Computed values

With DFT-HSE06, we obtain for ordered Zn0.25Hg0.75Te (Amm2) (on the lattice of CdHg3Te4) a theoretical direct gap E_g,dir of 0.161 eV.

Calculations on Rb2Ag2ZrSe4 (C222) (at 1 GPa) with DFT-HSE06 yield a mean atomic volume of 29.7 Å^3/atom.

With DFT-PBEsol, we obtain for InGaMgO4 (R3m) an E_f of -2.07 eV/atom.

Calculations on Sn2BiSbTe5 (Cmc2_1) with DFT-r2SCAN yield an E_f of -0.12 eV/atom.

With TASK, we obtain for carbon diselenide (R-3c) a conduction-band effective mass of 2.03 mₑ.

Calculations on L12-ordered CoPt3 (+0.5% uniaxial strain along [001]) with DFT-PBEsol yield an average DOS within approximately ±0.2 eV of the Fermi level of 1.374 states/eV per atom, an average Fermi velocity of 3.352 10⁵ m/s, a spin polarization around the Fermi energy of -39.94 %, a highest spin magnetic moment among all atomic sites of 1.906 Bohr magnetons, a magneto-crystalline anisotropy energy per atom (positive values indicate an easy axis) of 0.030 meV per atom and an E_MCA/V (easy axis positive) of 0.343 MJ/m³. Measurements on Co0.25Pt0.75 (alloy, disordered fcc, Fm-3m) find a magnetic anisotropy constant of 0.25 MJ/m³ (perpendicular anisotropy energy, (111)-textured 200 Å-class film grown at 200 °C on Pt underlayer). Measurements on unstrained CoPt3 (Cu3Au type, Pm-3m) find an ordered moment of 1.64 μB (for Co, atomically ordered).

With HSE06+D3, we obtain for ruthenocene (C10H10Ru) (+4.5% shear strain between [100] and [001]) a theoretical VBM–CBM gap of 5.17 eV.

With r²SCAN+D3(BJ), we obtain for HfSnPtSe6 (P3m1) a ρ_calc of 7.345 g/cc, an average nearest-neighbor distance of 2.626 angstrom, an a-axis lattice constant of 3.757 angstrom, a unit-cell parameter c of 17.87 angstrom and an average distance from the Hf site to its 6 nearest neighbors of 2.666 angstrom.